Ni6Cu4AlGa (space group C2/m, #12); HISS (remark: doubtful: it includes the strain energy of another functional's geometry); energy of mixing ΔE_mix (reference states: Ni3Cu2Ga and Ni3Cu2Al, both in space group P-3m1) -0.086 meV/atom
Mg3Hf2TiN6, (100) film, about 13 Å thick (on the ordered crystal's own axes), with Zn for the outermost Mg; HISS; valence band maximum below the vacuum level 4.94 eV
MnIn2S2Se2 (space group Cm), Bi substituting for Mn, 1 in 4; LDA (remark: doubtful: it includes the strain energy of another functional's geometry); energy of substitution 1.30 eV
Sr2CaNbO6 (space group P21/c, #14), Vac_O^{×} center (site 1 of 3), 40-atom cell, μ_i = μ_i(pure element); PBEsol; defect formation enthalpy ΔH_f -0.54 eV
CuAg3Sb4S8 (space group Pm, #6); HSE06; mean Cu–neighbor distance (4 nearest neighbors) 2.354 Å; mean Ag–neighbor distance (4 nearest neighbors) 2.579 Å
Hf2Zr2S5Te3 (space group P1, #1), Vac_Te^{×} center (site 3 of 3), 24-atom cell, μ_i = μ_i(pure element); r2SCAN+D3(BJ); defect formation enthalpy ΔH_f 3.19 eV
Sc3In2AlN6 (space group P-3m1, #164), Al_In^{×} center, 36-atom cell, μ_i = μ_i(pure element); r²SCAN; defect formation enthalpy ΔH_f -2.47 eV
Nb11Mo (space group C2/m, #12), Vac_Nb^{×} center (site 2 of 5), 36 atoms per supercell; HSE06; density of electronic states g(E) within roughly 0.4 eV on either side of the Fermi level 1.097 states/eV per atom
NbAu2 (space group P6/mmm), In substituting for Nb, 1 in 9; r2SCAN+SOC; density of electronic states g(E) within roughly 0.4 eV on either side of the Fermi level 0.432 states/eV per atom
InTaOBr4 (space group C2, #5), freestanding sheet, 1-layer; HSE06; calculated lowest direct bandgap 2.135 eV; hole effective mass (harmonic mean over directions) 0.476 m₀
Mn3Al8CdSi (space group P1), close pair; HSE06 (remark: doubtful: it includes the strain energy of another functional's geometry); defect pairing energy (negative when pairing is favourable) -5.220 eV
Ga9NAs8 (space group P31m, #157), Vac_As^{×} center (site 3 of 3), 36-atom cell, μ_i = μ_i(pure element); HSE06 (remark: doubtful: it includes the strain energy of another functional's geometry); defect formation enthalpy ΔH_f 3.24 eV
LaPt4Au8 (space group I4/mmm, #139); PBEsol; incompressibility 166 GPa
Ta2Nb3VC3 (space group P3m1, #156), Nb_Ta^{×} center (site 2 of 2), 36 atoms per supercell; r2SCAN+SOC; density of electronic states g(E) within roughly 0.4 eV on either side of the Fermi level 0.382 states/eV per atom
LaScZn4 (space group F-43m, #216), Vac_Zn^{×} center, 24 atoms per supercell; r²SCAN; density of electronic states g(E) within roughly 0.4 eV on either side of the Fermi level 0.642 states/eV per atom
(110) Ru2Rh2NiAl5 surface (space group P4mm, #99), t_film = 6.3 Å; PBEsol; electron work function 4.87 eV
TaNbSi (space group Fmmm, #69); PET-MAD-S 1.6 (machine-learned potential); minimum optical phonon frequency ω_min at the Γ point (imaginary modes negative) 125.0 1/cm
LaPo (space group Fm-3m, #225); LDA; calculated band gap 0.00 eV
Ba2SiTe4 (space group Ama2, #40); r²SCAN; volume 39.6 Å³/atom
HgSb13Se7Te14 (space group R3, #146); rVV10; cell length a 11.33 Å; lattice parameter c 30.16 Å
(110) YScGe2 surface (space group Pmc21, #26), t_film = 9.4 Å; HSE06 (remark: doubtful: it includes the strain energy of another functional's geometry); specific surface energy 1.32 J/m²
BaB2VO6 (space group R-3, #148); r2SCANh (remark: doubtful); calculated widest gap in the density of states around E_F 1.912 eV
YPd2Sn (space group P63/mmc), (10-10) surface, 7.8 Å film; PBEsol; density of electronic states g(E) within roughly 0.2 eV on either side of the Fermi level 0.703 states/eV per atom
La6PtSe3S2 (space group P-1); HSE06; density of electronic states g(E) within roughly 0.4 eV on either side of the Fermi level 0.453 states/eV per atom